Calculated properties

- methylated amorphous SiO2 with 2.8 Si-CH3/nm² and 1.4 OH/nm² (model of SiOCH), reaction O-H* + Ru(tmm)(CO)3 → O-Ru(CO)3(tmm·H)* (Ru(tmm)(CO)3 = tricarbonyl(trimethylenemethane)ruthenium) at a full inhibitor layer of butyltrihydroxysilane (bound by Si(nBu)(OH)3 → SiC4H11O3* + H*; 2.8 per nm²), A = 1.45 nm² per cell: r2SCAN+rVV10 (remark: not checked against measurements; from a constrained structure, not a true saddle; one patch of a glass that a learned potential made; the slab may have a lower form; the true top may be higher) transition-state energy (relative to the separated reactants) 1.50 eV, activation barrier (from the adsorbed state) 2.12 eV, shift of the transition-state energy by the inhibitor (inhibited less uninhibited surface, each at its best site) 1.05 eV
- clean ruthenium (0001) surface, reaction [C4H9S]* + Hf(NMe2)4 → NMe2* + [C4H9S]Hf(NMe2)3 (Hf(NMe2)4 = tetrakis(dimethylamido)hafnium) at a full inhibitor layer of butanethiol (bound by BuSH → C4H9S* + ½ H2; 5.7 per nm²), less one molecule per cell,, A = 1.57 nm² per cell: rev-vdW-DF2//r2SCAN+rVV10 (remark: not checked against measurements; from a constrained structure, not a true saddle) transition-state energy (relative to the separated reactants) 4.40 eV, activation barrier (from the adsorbed state) 5.00 eV